When Cl12PtSc7 [R-3] is calculated with r2SCAN shifted to the HSE06 gap, the direct absorption at 589 nm is 14 per μm.
We ran r2SCAN+U shifted to the HSE06 gap on Br3CeK [C2/m] and found that its direct absorption at 589 nm is 6.6 per μm and its efficiency of an ideal solar cell 0.5 μm thick by direct absorption is 23.1 %.
When BaGaO5W [C2/c] is calculated with r2SCAN+U shifted to the HSE06 gap, the direct absorption at 589 nm is 6.4 per μm.
We ran r2SCAN shifted to the HSE06 gap on AuCsF3 [C2/m] and found that its direct absorption at 589 nm is 3.1 per μm.
When Br6CsInNp [P312] is calculated with r2SCAN+rVV10 shifted to the HSE06 gap, the direct absorption at 589 nm is 9.9 per μm.
When Fe3LiO4 [P-1] is calculated with r2SCAN+U shifted to the HSE06 gap, the direct absorption at 589 nm is 9.6 per μm.
We ran r2SCAN+U shifted to the HSE06 gap on CeO4U [R-3m] and found that its direct absorption at 589 nm is 17 per μm.
When Br3NaSc [P-1] is calculated with r2SCAN+rVV10 shifted to the HSE06 gap, the direct absorption at 589 nm is 8.4 per μm and the efficiency of an ideal solar cell 0.5 μm thick by direct absorption is 31.8 %.
We ran r2SCAN shifted to the HSE06 gap on Cm4TiO4Se4 [C2/m] and found that its direct absorption at 589 nm is 11 per μm.
When FrCuBr3 [I4/mmm] is calculated with r2SCAN+rVV10 shifted to the HSE06 gap, the direct absorption at 589 nm is 22 per μm.
We ran r2SCAN+rVV10 shifted to the HSE06 gap on BrCl5Zr2 [Amm2] and found that its direct absorption at 589 nm is 26 per μm.
We ran r2SCAN shifted to the HSE06 gap with spin–orbit coupling on CsF6HgIr [P312] and found that its direct absorption at 589 nm is 5.0 per μm.
We ran r2SCAN shifted to the HSE06 gap on N3Na2U [C2/m] and found that its direct absorption at 589 nm is 19 per μm.
When Ag2SeBr8 [P-1] is calculated with r2SCAN+rVV10 shifted to the HSE06 gap, the direct absorption at 589 nm is 12 per μm.
We ran r2SCAN+rVV10 shifted to the HSE06 gap on C23H15NO [P-1] and found that its direct absorption at 589 nm is 4.7 per μm.
When CuPuRbS3 [Cmcm] is calculated with r2SCAN+rVV10 shifted to the HSE06 gap, the direct absorption at 589 nm is 15 per μm.
When NpRbS2 [P63/mmc] is calculated with r2SCAN+rVV10 shifted to the HSE06 gap, the direct absorption at 589 nm is 23 per μm.
When CuNaS2 [Pnnm] is calculated with r2SCAN shifted to the HSE06 gap, the direct absorption at 589 nm is 30 per μm.
We ran r2SCAN shifted to the HSE06 gap on AgCaO6Se2 [C2/c] and found that its direct absorption at 589 nm is 22 per μm and its efficiency of an ideal solar cell 0.5 μm thick by direct absorption is 14.2 %.
When AuCsPo [Pmma] is calculated with r2SCAN+rVV10 shifted to the HSE06 gap, the direct absorption at 589 nm is 5.2 per μm.
When AuI5Rb2 [I4mm] is calculated with r2SCAN+rVV10 shifted to the HSE06 gap, the direct absorption at 589 nm is 38 per μm.
When I6TiZr [C2/m] is calculated with r2SCAN+U+rVV10 shifted to the HSE06 gap, the direct absorption at 589 nm is 7.2 per μm.
When Ca2GeSe3 [Immm] is calculated with r2SCAN+rVV10 shifted to the HSE06 gap, the direct absorption at 589 nm is 16 per μm.
When Ba3O40Ti20 [C2/m] is calculated with r2SCAN+U shifted to the HSE06 gap, the direct absorption at 589 nm is 8.8 per μm.
We ran r2SCAN+U shifted to the HSE06 gap on Cr4Li3O8 [R-3m] and found that its direct absorption at 589 nm is 6.3 per μm.
When Ca3PbTe4 [Pmmm] is calculated with r2SCAN shifted to the HSE06 gap with spin–orbit coupling, the direct absorption at 589 nm is 20 per μm.
We ran r2SCAN shifted to the HSE06 gap on AgC2O6Tl2 [C2/m] and found that its direct absorption at 589 nm is 39 per μm.
When K2Te4TlV [I-42m] is calculated with r2SCAN+rVV10 shifted to the HSE06 gap, the direct absorption at 589 nm is 21 per μm.
We ran r2SCAN+rVV10 shifted to the HSE06 gap on C6Cl2N2S2Se2 [P21/c] and found that its direct absorption at 589 nm is 30 per μm.
When CoF6Rh [C2] is calculated with r2SCAN+U shifted to the HSE06 gap, the direct absorption at 589 nm is 20 per μm.
When AgS2O7 (silver(II) disulfate) [P-1] is calculated with r2SCAN shifted to the HSE06 gap, the direct absorption at 589 nm is 40 per μm.
We ran r2SCAN+U shifted to the HSE06 gap on H2Li3O16P4V2 [P1] and found that its direct absorption at 589 nm is 7.9 per μm.